Computed values

beta-Si₃N₄ (0001) with 6.0 OH and 6.0 NH groups per nm², HfCl4 adsorbed on a full inhibitor layer of (dimethylamino)trimethylsilane (bound by SiMe3(NMe2) + H* → SiC3H9* + C2H7N; 2.0 per nm²), less one molecule per cell,, 1.50 nm² cell, gas at 10 Pa by transition-state theory on r2SCAN+rVV10 (remark: not checked against measurements; the slab has a lower form; with estimated vibrations) => base-10 logarithm of the equilibrium fractional coverage of the intact adsorbate at 250 °C, without reactions 0.0